Computed values

hexagonal Sn [P6_3/mmc], (0001) facet, film thickness: 15.1 Å, termination: H | PBEsol | DOS within ~0.2 eV of E_F 0.028 states/eV per atom
Zr2Ag3 [P4/nmm] | mBEEF | DOS within ~0.2 eV of E_F 0.594 states/eV per atom
tetragonal YCa3 [P4/nmm], (0 0 1) facet, 21.5 Å thick layer | r2SCAN+SOC | DOS within ~0.2 eV of E_F 1.243 states/eV per atom
orthorhombic Zn2PdLaSi [Imm2] | MGGAC | DOS within ~0.2 eV of E_F 0.456 states/eV per atom
RhPt2Al3, (110) film, about 8 Å thick, with Ti for the outermost Al | PBEsol | DOS within ~0.2 eV of E_F 0.551 states/eV per atom
orthorhombic W2Ta3C5 [Immm], (0 0 1) facet, 15.5 Å thick layer | BEEF-vdW | DOS within ~0.2 eV of E_F 0.388 states/eV per atom
AgSc4Mg, (101)-oriented slab, around 13 Å in thickness | HSE06 | DOS within ~0.2 eV of E_F 1.013 states/eV per atom
AuSn, (110)-oriented slab, ~15 Å thick, outermost Sn replaced by In | LDA | DOS within ~0.2 eV of E_F 0.393 states/eV per atom
hexagonal In3AuCa3Ge2 [P-62m] | r2SCAN+SOC | DOS within ~0.2 eV of E_F 0.182 states/eV per atom
LaAg2Zn [R-3m], (11-20) surface, 4.6 Å film | HSE12+SOC | DOS within ~0.2 eV of E_F 0.685 states/eV per atom
Mg2Pd4AuBi [R-3m], (11-20) surface, 9.1 Å film | PBEsol | DOS within ~0.2 eV of E_F 0.422 states/eV per atom
tetragonal AgLa2Sr [P4mm], (1 1 0) facet, 8.0 Å thick layer | r2SCAN | DOS within ~0.2 eV of E_F 1.161 states/eV per atom
tetragonal Al4NiRh5 [P4/mmm], (1 1 0) facet, 4.2 Å thick layer | PBEsol (remark: doubtful) | DOS within ~0.2 eV of E_F 0.773 states/eV per atom | electron spin polarization in an energy window around E_F -12.01 %
Al6Cu3Ir, (11-20)-oriented slab, ~8 Å thick, outermost Al replaced by Ti | r2SCAN | DOS within ~0.2 eV of E_F 0.633 states/eV per atom | electron spin polarization in an energy window around E_F 19.19 % | largest on-site spin moment 1.173 μB
monoclinic Ga4Ag2La3 [C2/m] | SOGGA | DOS within ~0.2 eV of E_F 0.653 states/eV per atom
BiPd4Pt, (010)-oriented slab, thickness t ≈ 8 Å (ordered-cell indices) | HSE12 | DOS within ~0.2 eV of E_F 0.357 states/eV per atom
orthorhombic NiSi [Pmmn], (1 0 0) facet, 8.8 Å thick layer | r2SCAN+rVV10 | DOS within ~0.2 eV of E_F 0.375 states/eV per atom
Ti2Ru3Ga [P4/mmm], (101) surface, 11.5 Å film | vdW-DF-C09 | DOS within ~0.2 eV of E_F 0.508 states/eV per atom
tetragonal CuUSb2 [P4/nmm], (1 0 0) facet, 6.4 Å thick layer | LDA | DOS within ~0.2 eV of E_F 2.643 states/eV per atom | electron spin polarization in an energy window around E_F 86.44 % | largest on-site spin moment 2.135 μB
trigonal Zn2Ni3Hf [P-3m1], (10-10) facet, 7.2 Å thick layer | r2SCAN | DOS within ~0.2 eV of E_F 0.631 states/eV per atom
tetragonal Zn2Fe [I4_1/amd], (0 0 1) facet, 21.8 Å thick layer | BEEF-vdW | DOS within ~0.2 eV of E_F 0.594 states/eV per atom | electron spin polarization in an energy window around E_F -46.95 % | largest on-site spin moment 2.259 μB
rhombohedral NbTaC2 [R3m] | PBEsol | DOS within ~0.2 eV of E_F 0.104 states/eV per atom | arithmetic mean of the Voigt and Reuss shear moduli 215.8 GPa | aggregate Young's modulus Y (VRH) 529.0 GPa | elastic stiffness constant C11 583.6 GPa | elastic stiffness constant C12 162.4 GPa | elastic stiffness constant C13 183.2 GPa
NbAu2Zn3 [P4/mmm], (110) surface, 8.1 Å film | r2SCAN+SOC | DOS within ~0.2 eV of E_F 0.373 states/eV per atom
tetragonal In3AuBa [I4mm], (1 0 0) facet, 4.7 Å thick layer | r2SCAN | DOS within ~0.2 eV of E_F 0.776 states/eV per atom